Simulation summary

When the cleavage of the Si–Cl bond in Si(SiH3)3–Cl (a cluster model of halogen-etched silicon) by HF in aqueous solution (extra explicit waters: 6, etchant: 1 M, mechanism: associative) is calculated with ωB97M-V/SMD//B3LYP-D4 (remark: this method missed its lab check; no saddle was found, so a constrained structure stands in for it), the electronic energy of the first transition state relative to the separated reactants (Si-F forms) is -22.8 kJ/mol and the electronic energy of the second transition state relative to the separated reactants (Si-Cl breaks) is -65.0 kJ/mol.
When Ge-Se bond breaking by HCl(aq) in GeSe modeled as a GeH2(OH)-SeGeH3 cluster (microsolvated by 3 additional H2O, c(preassociated etchant) = 1 mol/L, associative path) is calculated with ωB97M-V/SMD//B3LYP-D4 (remark: this method missed its lab check; no saddle was found, so a constrained structure stands in for it), the electronic energy of the first transition state relative to the separated reactants (Ge-Cl forms) is 0.2 kJ/mol.
We ran ωB97M-V/SMD//B3LYP-D4 on the aqueous cleavage of the Si-C bond of SiF3-C6H5 (a cluster model of a low-k film, as made or after a plasma) by OH⁻ (3 further explicit waters, etchant at 1 mol/L, associative path) (remark: this method missed its lab check; no saddle was found, so a constrained structure stands in for it) and found that its electronic energy of the first transition state relative to the separated reactants (Si-O forms and H transfer) is -27.1 kJ/mol.
When OH⁻-mediated Si–O bond scission in the SiO2 model cluster SiF3-OSiH3 in water (1 additional explicit water molecule(s), etchant 1 mol/L, associative pathway) is calculated with ωB97M-V/SMD//B3LYP-D4 (remark: this method missed its lab check; no saddle was found, so a constrained structure stands in for it; with so few waters the separated reactants lie too high, so the etchant seems too reactive), the electronic energy of the first transition state relative to the separated reactants (Si-O forms and H transfer) is -15.0 kJ/mol.